DFT-HSE06 run on 4H-SiC (space group P6_3mc, #186), O-H pair (O(C)–H(i)), charge-state-specific ground-state geometry (remark: not checked against measurements) finished: V_rel (q = +1, EF = VBM) = 3.4 Å3, ΔV_rel (q = +1, EF = EC) = 3.8 Å3, ∂E^f/∂ε_biax, (001) plane, tensile ε > 0, q = +1, EF = VBM = -146 meV/%, rate of change of the formation energy with uniaxial-stress tensile strain along [100], q = +1, Fermi energy at the valence band edge, lowest value over orientations = -156 meV/%, strain coefficient of the formation energy (tension positive) for uniaxial loading along [100] with free lateral relaxation, most positive over orientations, charge +1, Fermi level at EV = 12 meV/%
scalar-relativistic PBE0 run on an isolated pair of neutral N and Ag atoms, lowest electronic state found, head-on collision, by centre-of-mass energy (remark: not checked against measurements) finished: classical turning point at 1 eV = 1.585 Å, classical turning point at 3 eV = 1.475 Å, classical turning point at 10 eV = 1.288 Å, classical turning point at 30 eV = 1.077 Å, classical turning point at 100 eV = 0.835 Å, classical turning point at 300 eV = 0.637 Å
LAK run on La7Ni16 (space group I-42m, #121), geometry optimized at the r²SCAN level finished: product of bulk resistivity and electron mean free path for current along a, with constant mean free path = 34.0 ×10⁻¹⁶ Ω m², c-axis ρ₀λ figure of merit in the constant-mean-free-path approximation = 30.4 ×10⁻¹⁶ Ω m², resistivity-mean free path product ρλ in the constant-λ approximation (from the orientationally averaged conductivity) = 32.7 ×10⁻¹⁶ Ω m²
ωB97M-V/C-PCM//B3LYP-D4 run on Si-O bond breaking by HF(aq) in SiO2 modeled as a Si(OH)3-OSi(OH)3 cluster, with 3 extra explicit water molecules and 1 M etchant, via an associative route (remark: this method missed its lab check; the change with temperature is unreliable) finished: log10 of the per-bond transition state theory rate in s⁻¹ at 80 °C in 1 M etchant = 1.8
B2GP-PLYP-D3(BJ)//ωB97X-D3(BJ) run on gas-phase dissociative electron attachment e⁻ + CF3CF=CHF → CHF=CF + CF3⁻, parent molecule: (Z)-1,2,3,3,3-pentafluoropropene (remark: not checked against measurements) finished: thermochemical reaction threshold ΔE(0 K) = 2.97 eV
CCSD(T)//PBE0-D3(BJ) run on gas-phase reaction [Ag(NH2)]2 → 2 Ag(NH2) (remark: not checked against measurements) finished: dissociation enthalpy ΔH at 298 K = 189.8 kJ/mol
HSE06-D3(BJ)//r²SCAN+rVV10 run on non-crystalline Al2O3 with 7.2 F atoms per square nanometre, reaction AlI* + F* + HI(g) → AlI2* + HF(g) at a top Al atom (originally bonded to 2 O and 2 F), simulation cell with a 1.11 nm² cross-section parallel to the surface (remark: not checked against measurements; a state may be metastable; one patch of a glass that a learned potential made; the surface is metastable, as it has a lower form) finished: reaction energy of ligand uptake = 0.21 eV
r²SCAN+rVV10//rev-vdW-DF2 run on elementary step CH3CHCH2* → CH3CHCH* + H* at the Al/Ni-terminated (110) surface of NiAl (remark: not checked against measurements) finished: reaction energy with each species adsorbed separately = -0.08 eV
transition-state theory on ωB97M-V//r²SCAN+rVV10 run on a-SiO2 with 4.1 OH/nm², reaction O-H* + O-Si(SiCl3)Cl2* → (O)2Si(SiCl3)Cl* + HCl (later ligand exchange; following O-H* + Si2Cl6 → O-Si(SiCl3)Cl2* + HCl; the grafted Si is bonded to one O of the surface; SiCl3 = trichlorosilyl), cell cross-section 1.45 nm² parallel to the surface (remark: r2SCAN+rVV10 missed its lab check on barriers; may be largely strain; one patch of a glass that a learned potential made) finished: log10 of k in 1/s for the activated step at a temperature of 100 °C = -10.5, log10 of k in 1/s for the activated step at a temperature of 200 °C = -5.8, log10 of k in 1/s for the activated step at a temperature of 300 °C = -2.7, log10 of k in 1/s for the activated step at a temperature of 400 °C = -0.6
transition-state theory on r²SCAN+rVV10 run on amorphous HfO2 with 6.7 OH per nm², reaction C5H13O3Si* + H2 → C5H14O3Si + H* at a full inhibitor layer of trimethoxy(propyl)silane (bound by Si(nPr)(OMe)3 + H* → SiC5H13O2* + CH4O; 2.5 per nm²), 1.19 nm² cell, gas at 10 Pa (remark: this method missed its lab check on layers' densities and losses; a higher saddle may lie on the way; an approximate top, which may be no true saddle; an unconfirmed saddle; one patch of a glass that a learned potential made; the loss may only thin the layer; the reference surface relaxed to a lower form; the saddle may be that of another motion; with estimated vibrations) finished: lg(r_net / s⁻¹) per site, competing pathways excluded, T = 150 °C = -21.6, lg(r_net / s⁻¹) per site, competing pathways excluded, T = 250 °C = -15.3, lg(r_net / s⁻¹) per site, competing pathways excluded, T = 350 °C = -11.2, lg(r_net / s⁻¹) per site, competing pathways excluded, T = 450 °C = -8.7
B2GP-PLYP-D3(BJ)//ωB97X-D3(BJ) run on gas-phase dissociation VO(OMe)3 → VO(OMe)2 + OCH3 (remark: not checked against measurements) finished: BDE(0 K) = 4.09 eV
LC-ωPBE-D3(BJ)/SMD//B3LYP-D4 run on reaction of [BF3(OH)]⁻ with H2O in water to give [BF2(OH)2]⁻ and HF, un-ionized molecules at 1 M in pure water, without explicit solvation (remark: ωB97M-V favors borates' fluorination far too much, to judge by measurements; the continuum hydrates HF too weakly) finished: Gibbs free energy of reaction at 25 °C = 50.6 kJ/mol